When N substituting for O (next to 2 Sc and 1 W) in Sc2WBiO8 (Cmmm) (1 in 16) is calculated with HSE06, the density of states within about 0.4 eV of the Fermi level is 0.074 states/eV per atom. When a Gd-for-Ru substitution in B2 ruthenium monoaluminide (12.5% Gd doping) is calculated with HSE06, the density of states within about 0.4 eV of the Fermi level is 0.299 states/eV per atom, the spin polarisation near the Fermi level is 2.57 %, the net spin moment of the cell is 7.349 μB and the largest spin moment on one atom is 7.178 μB. We ran PBEsol on a Mn-for-Co substitution in TiCoNiZn (No. 119) (1 in every 8 substituted) and found that its density of states within about 0.4 eV of the Fermi level is 0.607 states/eV per atom. We ran HISS on a Ga-for-As substitution (5-fold site) in LaRhCoAs2 (No. 129) (12.5% Ga doping) and found that its density of states within about 0.4 eV of the Fermi level is 0.290 states/eV per atom. When a Pt-for-Pd substitution (next to 6 Ag, 4 Pd and 2 Sn) in Pd3Ag2Sn (No. 12) (1 in every 18 substituted) is calculated with PBEsol, the density of states within about 0.4 eV of the Fermi level is 0.292 states/eV per atom. When CoNb3S6 (No. 182) is calculated with HSEsol (remark: doubtful: a missing or small moment may come from starting with too little spin, or none), the density of states within about 0.4 eV of the Fermi level is 0.191 states/eV per atom. We ran LDA on a neutral Sn vacancy in Sr5Ga2Sn (No. 69) (32 atoms per supercell) and found that its density of states within about 0.4 eV of the Fermi level is 0.903 states/eV per atom. We ran r2SCAN on a neutral N vacancy in Hf4NO (P-1) (36-atom cell) and found that its density of states within about 0.4 eV of the Fermi level is 0.431 states/eV per atom. When a neutral Zn vacancy (next to 1 Y, 6 Zn and 7 Zr) in YZr5Zn6 (No. 71) (24 atoms per supercell) is calculated with r2SCAN+SOC, the density of states within about 0.4 eV of the Fermi level is 0.750 states/eV per atom. When a neutral K vacancy in K3WS4 (No. 217) (32 atoms per supercell) is calculated with r2SCAN, the density of states within about 0.4 eV of the Fermi level is 0.523 states/eV per atom. When a Sn-for-In substitution in Zr2PdCu3In2 (No. 115) (1 in every 8 substituted) is calculated with r2SCAN, the density of states within about 0.4 eV of the Fermi level is 0.268 states/eV per atom. We ran r2SCAN on Ba4ZnCuH12 (No. 65) and found that its density of states within about 0.4 eV of the Fermi level is 0.128 states/eV per atom. When a W-for-Zr substitution in HfZrNi2Ge4 (No. 99) (1 in every 4 substituted) is calculated with MS0, the density of states within about 0.4 eV of the Fermi level is 0.614 states/eV per atom. We ran EV93 on In substituting for Mo in MoIr3 (P63/mmc) (16.7% In) and found that its density of states within about 0.4 eV of the Fermi level is 0.530 states/eV per atom. We ran MS-PBEl on a neutral Al vacancy (next to 5 Ni and 3 Ru) in RuNi2Al3 (No. 164) (36 atoms per supercell) and found that its density of states within about 0.4 eV of the Fermi level is 0.478 states/eV per atom. When Pd substituting for Ru (next to 1 Ag, 7 Al, 2 Co and 4 Ru) in Ru3CoAgAl5 (Cm) (1 in 9) is calculated with r2SCAN+rVV10, the density of states within about 0.4 eV of the Fermi level is 0.396 states/eV per atom, the spin polarisation near the Fermi level is -17.43 %, the net spin moment of the cell is 7.184 μB and the largest spin moment on one atom is 2.042 μB. We ran HSE06 on a Tl-for-Al substitution in UNi4Al (No. 216) (1 in every 4 substituted) and found that its density of states within about 0.4 eV of the Fermi level is 0.706 states/eV per atom. When Sr substituting for Mo in Mo (Im-3m) (6.25% Sr) is calculated with vdW-DF-cx, the density of states within about 0.4 eV of the Fermi level is 0.647 states/eV per atom. When a neutral Cu vacancy (site 3 of 3) in Ba2Cu4GeSb3 (No. 115) (30 atoms per supercell) is calculated with MGGAC, the density of states within about 0.4 eV of the Fermi level is 0.366 states/eV per atom. We ran r2SCAN on HfTi2TaN4 (No. 25) and found that its density of states within about 0.4 eV of the Fermi level is 0.396 states/eV per atom. We ran HSE06 on AuAsTe (No. 2) and found that its density of states within about 0.4 eV of the Fermi level is 0.292 states/eV per atom. We ran mBEEF on TiAl3-type Pd3In (No. 139) and found that its density of states within about 0.4 eV of the Fermi level is 0.552 states/eV per atom. When a Ge-for-As substitution (site 3 of 3) in La2Rh3NiAs4 (No. 115) (25% Ge doping) is calculated with r2SCAN, the density of states within about 0.4 eV of the Fermi level is 0.613 states/eV per atom. When a Sc-for-Ni substitution in Ni2In3 (No. 164) (16.7% Sc doping) is calculated with WC, the density of states within about 0.4 eV of the Fermi level is 0.458 states/eV per atom.